[r2SCAN meta-GGA] non-crystalline In-Zn oxide of metal composition In:Zn = 5:1, In atom (bonded to 6 O; 3.92 Å from the defect) at an O vacancy (charge 0; the missing O was bonded to 2 In and 2 Zn; nearest metals In at 1.6 Å, Zn at 1.9 Å, In at 2.2 Å, Zn at 2.7 Å and In at 3.8 Å) (remark: such values missed their lab check, which had only other elements; a learned potential made the glass; it may ionize in a larger cell; the sign means little, as η is near 1): ¹¹⁵In quadrupolar coupling constant C_Q = 110 MHz, EFG asymmetry parameter η = 0.98